In4P2AsSb (R3m); r²SCAN; lattice constant a 4.322 Å; c-axis lattice parameter 42.52 Å; mass density 5.199 g/cm³; average distance from each atom to its closest neighbor 2.606 Å
C1 Ge2 Sn1 Ta2 (I-4m2); r²SCAN; volume per atom 22 Å3/atom